Simulation summary

HfNi$_{2}$Cu [I4/mmm, No. 139], Sc replacing Hf, site fraction 1/8; HSE06 (remark: doubtful: it includes the strain energy of another functional's geometry); substitution energy 0.1 eV